Computed values

r2SCAN ΔSCF predicts that the Mg–Sc complex (MgZr–ScZr) in monoclinic ZrO2 (charge -1, atom: O with 1 O at 1.49 Å, 1 Mg at 2.05 Å and 1 Zr at 2.23 Å, 2.0 Å from the defect) (remark: such values missed their lab check) has a core-level O 1s binding-energy shift (relative to the same site in the perfect crystal) of 2.02 eV, a core-level O 1s binding-energy shift (relative to the mean over O's sites in the perfect crystal) of 1.79 eV, an initial-state part of the O 1s shift (relative to the same site in the perfect crystal) of 1.71 eV and a final-state (screening) part of the O 1s shift (relative to the same site in the perfect crystal) of 0.31 eV. HSE06-D3(BJ)//r2SCAN+rVV10 with a CCSD(T) cluster correction gives the etch step (*O)2SiF2 + HF(g) + HF(g) → (*O)SiF3 + *OH + HF(g) (HF breaking the Si-O back bond, with a second HF as the proton's relay; once the site has reacted with 1 HF) on amorphous SiO2 with 4.1 F per nm² (at the Si that starts bonded to F at 1.56, F at 1.57, O at 1.60 and O at 1.60 Å, whose 1.60 Å bond breaks, 1.45 nm² cell) (remark: not checked against measurements; one patch of a glass that a learned potential made; one site of one small amorphous model; the surface is metastable, as it has a lower form) a co-adsorption energy of both molecules before reaction (negative if bound) of -0.69 eV, a reaction energy (from the separated reactants to the separated products) of -0.60 eV, a reaction energy (from the separated reactants to the adsorbed products, before desorption) of -0.94 eV and a desorption energy of the gaseous product of 0.34 eV. PBEsol gives randomly placed W atoms on Al sites in NiAl (space group Pm-3m) (6.1 per 100 lattice sites, or 12% of the Al sites) a density of 7.29 g/cm³ and a volume change from the perfect crystal with as many sites (uncertain by 0.5 points or more) of 2.4 %. r2SCAN predicts that Ca-Ge co-doped wurtzite GaN with 25% Ca and 25% Ge on the cation sites (zero pressure, single Ga24Ca12Ge12N48 SQS realization, uniform (no nucleation or domain walls) switching through the layered hexagonal structure) (remark: the same calculation in r2SCAN+rVV10 missed its lab check; real films switch at far lower fields) has an intrinsic coercive field from the path's steepest slope (forward) of 36.2 MV/cm and an intrinsic coercive field from the path's steepest slope (backward) of 37.7 MV/cm. r2SCAN gives W migration by the vacancy mechanism in ZrC (space group Fm-3m) (on Zr's site, paired with a vacancy of Zr, rich limits set by the pure elements or spontaneous vacancies, ignoring other compounds) (remark: this method missed its lab check; a lower path may be missing; diffusion in real samples may be far faster) an activation energy of diffusion with equilibrium vacancies (Zr-rich) of 12.54 eV and an activation energy of diffusion with equilibrium vacancies (C-rich) of 11.39 eV. r2SCAN+rVV10 gives 6-layer WS2 with AbA BcB CaC AbA CaC BcB stacking (stacking order: bottom → top, anions: uppercase) a lattice constant (fixed at the lone layer's) of 3.173 Å, an electrostatic potential step (vacuum above minus below) of -55.2 mV and an out-of-plane 2D polarization (positive upward) of -0.489 pC/m. HSE06 on r2SCAN geometries gives P-4m2 InAlP2 doped with 1.4×10²¹ cm⁻³ Ge (12.5% of the Al sites) (ordered alloy, periodically repeated neutral dopants, lattice constants fixed at the undoped r2SCAN values, no SOC) (remark: not checked against measurements) an energy of the conduction valley at 0.21 of the way from Γ to Z relative to the band edge (undoped host) of 0.136 eV, a change on doping in the energy of the conduction valley at 0.21 of the way from Γ to Z relative to the band edge of -0.027 eV, an energy of the conduction valley at R relative to the band edge (undoped host) of 0.327 eV and a change on doping in the energy of the conduction valley at R relative to the band edge of 0.014 eV. HSE06 gives the C–Mg complex (CB–MgB) in cubic BN (space group F-43m, No. 216) (charge -1, spin 1/2, about C1 symmetry, nucleus: Mg with 4 N at 1.82 to 1.84 Å, part of the defect, 2.61 Å from the atom with the most spin) (remark: this charge is never the stable one; the isotropic part lacks core polarization) an isotropic ²⁵Mg hyperfine coupling a of -1.29 MHz and an axial ²⁵Mg hyperfine coupling b (A∥ = a + 2b) of -0.31 MHz.